Calculated properties

Compound, Symmetry, Case, Theory, Remark, Result
bare α-Al2O3(1-102), -, "ordered monolayer of the alcohol C12H26O (R-OH → RO* + H*, R = dodecyl, H* on a surface anion), 2.74 molecules per nm², 2 per cell", rev-vdW-DF2, not checked against measurements, energy change per molecule on reaction of the gas with the uncoated surface (negative if energy is released) -2.60 eV; monolayer formation energy per unit area from the uncoated surface and the gas (negative if favourable) -7.1 eV/nm²
OOH on Ru(0001) with 2.9 preadsorbed PF3 per nm², -, 1.02 nm² of surface per periodic cell, r²SCAN+rVV10//rev-vdW-DF2, "the same calculation in rev-vdW-DF2 missed its lab check on clean surfaces; an adsorbed state may be short-lived; a bond is so stretched that an adsorbate may be little more than its pieces; includes a transfer of charge that depends on the cell, and is probably overstated", adsorption energy difference from the bare surface (positive if weaker) -0.10 eV
amorphous In-Ga oxide (In:Ga = 2:1), -, "O atom (bonded to 2 In and 2 Ga; 2.52 Å from the defect) at interstitial H (charge -1; as H on metal; nearest metals Ga at 1.7 Å, In at 1.9 Å, In at 2.9 Å, In at 3.2 Å and Ga at 3.6 Å)", DFT-r2SCAN, "not checked against measurements; a learned potential made the glass; usually not the lowest form at this charge; without the cell's charged background, about 0.2 eV higher per unit of positive charge; with the core hole its sign may differ", initial-state O 1s core-level shift (CLS) from the mean O binding energy in the defect-free film 0.55 eV; initial-state O 1s core-level binding energy shift relative to the same atom in the defect-free structure 0.07 eV
H-covered 3C-SiC(001)-2×1, -, "reaction Cl(g) + H* → HCl(g) (abstraction by a radical) at a surface Si atom, 1.52 nm² cell", r²SCAN+rVV10, not checked against measurements; an electron probably moves on adsorption; the surface has already gained unpaired spins, "adsorption energy before reaction, E(adsorbed) − E(separated) -1.35 eV"
AlInP2, No. 115, "substitutional Ti impurity at the Al site (Ti_{Al}), chemical potentials referenced to the elemental phases", r²SCAN with HSE06 band edges, not checked against measurements, formation energy with the Fermi level at midgap 0.60 eV; stable charge state q at midgap E_F 0.00 e
trimolybdenum silicide, No. 223, "freestanding 1.12-nm-thick (110)-oriented thin film, 13 atomic layers, symmetric Si termination", RPBE on rescaled r²SCAN geometries, -, DOS at E_F 0.537 states/(eV atom)
RhH(PF3)4 on Rh(111) with 5.7 preadsorbed NH per nm², -, 1.57 nm² of surface per periodic cell, rev-vdW-DF2, this method missed its lab check on clean surfaces; an adsorbed state may be short-lived, E_ads (negative if bound) -1.05 eV
"O vacancy close to the SiO2/Si0.25Ge0.75(001) interface, with unstrained Si0.25Ge0.75", -, "d = 2.9 Å from interface 2 into a-SiO2, local coordination 2 × Si", DFT-HSE06, one site in one model; one charge is only metastable; this method missed its lab check; includes rebonding, ΔQ (+2/0) 16.0 amu^½ Å